Within GGA-PBE, Th2UTe6 in Immm is found to have a net magnetic moment of 0.0 μB/atom.
SnSeS in P63mc was studied in r2SCAN+rVV10, where its net magnetic moment equals 0.0 μB/atom.
Ag3ClS in Pm-3m was studied in r²SCAN, where its net magnetic moment equals 0.0 μB/atom.
Within r2SCAN+rVV10, silver bismuth telluride in P63mc is found to have a net magnetic moment of 0.0 μB/atom.
Within r2SCAN+rVV10, CsMnFeS3 in C2221 is found to have a net magnetic moment of 0.0 μB/atom.
Within r²SCAN, CeCoIn4Mg in P4/mmm is found to have a net magnetic moment of 0.1 μB/atom.
Within r²SCAN, CrO4Pd in Pmn21 is found to have a net magnetic moment of 0.0 μB/atom.
AsMgPSi in I212121 was studied in r2SCAN+rVV10, where its net magnetic moment equals 0.0 μB/atom.